Computed values

1. Cu monomer at a B step, the kind with triangular microfacets, on Cu(111): r²SCAN+rVV10 (remark: this method missed its lab check on metal adatoms) ΔE$_{ads}$ at the bottom of the step, from the free atom (negative for exothermic adsorption) -3.869 eV
2. isolated W adatom at the B-type step (triangular microfacet) on Rh(111): r²SCAN+rVV10 (remark: this method missed its lab check on metal adatoms; the adatom is metastable, as it's lower once it enters or rearranges the surface; the slab's magnetism may be an artefact) ΔE$_{ads}$ at the bottom of the step, from the free atom (negative for exothermic adsorption) -7.555 eV
3. a single Ru adatom at an A step (with a square microfacet), with In in every third site of its edge, of Ru(0001): PBEsol (remark: the same calculation in r2SCAN+rVV10 missed its lab check on metal adatoms; the adatom is metastable, as it's lower once it enters or rearranges the surface; the added element's arrangement is assumed) ΔE$_{ads}$ at the bottom of the step, from the free atom (negative for exothermic adsorption) -7.403 eV